First-principles data

[PBE+D3(BJ)] β-LiAlH4, +1% strain applied along the [001] axis: electron effective mass = 0.51 electron masses
[optB88-vdW] rhombohedral InAlO3 in No. 155: electron effective mass = 0.25 electron masses
[GLLB-SC] cubic BaTiO3 in Pm-3m, +0.5% uniaxial strain along [110]: electron effective mass = 0.77 electron masses; vs measured: BaTiO3 (P4mm): electron mass 6.5 m_e (n-type)
[r2SCAN] gamma-GaSe in R3m, +2.4% biaxial strain in the (0001) plane, other dimensions held: electron effective mass = 0.13 electron masses; vs measured: unstrained GaSe (phase not stated): electron mass 1.6 m_e (along c, indirect-gap conduction band minimum)
[PBE] rhombohedral ordered PbZr0.6Ti0.4O3 in No. 160 (remark: doubtful): electron effective mass = 1.30 electron masses
[PBEsol] rhombohedral Mg6SSe5 in No. 146: electron effective mass = 0.20 electron masses
[GLLB-SC] trigonal ordered Ge0.5Si0.5C in No. 156: electron effective mass = 0.33 electron masses
[GLLB-SC] monoclinic Cd2HgF6 in No. 15: electron effective mass = 0.49 electron masses
[PBE] monoclinic ordered In0.5Ga0.5N in No. 8: electron effective mass = 0.05 electron masses
[PBE] hexagonal TiSiC2 in No. 186: electron effective mass = 0.69 electron masses
[PBEsol] rhombohedral ordered GeZr0.5Ti0.5O3 in No. 160 (remark: doubtful): electron effective mass = 1.43 electron masses
[r2SCAN] monoclinic ordered MgGe0.5Sn0.5O3 in No. 9, (100)-plane biaxial strain: +0.5%: electron effective mass = 0.39 electron masses
[PBEsol+D3(BJ)] alpha-LiAlO2 in R-3m, -0.75% biaxial strain in the (0001) plane: electron effective mass = 0.53 electron masses
[PBE] monoclinic ordered Ba0.5Ca0.5TiO3 in No. 6: electron effective mass = 0.68 electron masses
[BLYP] α-Ga4GeO8 in C2/m, at 6 GPa: electron effective mass = 0.24 electron masses
[rev-vdW-DF2] ordered GeSe0.5Te0.5, sheet, uniaxially strained in-plane by +2%, normal to a shortest lattice vector: electron effective mass = 0.36 electron masses
[PBEsol] orthorhombic Y2O3 in No. 60: electron effective mass = 1.13 electron masses
[PBEsol] AgBO2 in P21/c: electron effective mass = 0.53 electron masses
[PBE] ZnCdP2S6, sheet, +2% biaxial strain in its plane: electron effective mass = 0.25 electron masses
[PBEsol] rhombohedral ordered Sn0.5Si0.5O2 in No. 166, at 4 gigapascals: electron effective mass = 0.57 electron masses
[PBE+D3(BJ)] monoclinic ordered Ge0.25Si0.75O2 in No. 5, (001)-plane biaxial strain: -2%: electron effective mass = 0.60 electron masses
[PBEsol] tetragonal GeZrO4 in No. 115: electron effective mass = 0.26 electron masses
[r2SCAN] KAgCl2 in P-3m1: electron effective mass = 0.39 electron masses
[LDA] tetragonal BaPbZr2O6 in No. 123, (001)-plane biaxial strain: -1%: electron effective mass = 0.87 electron masses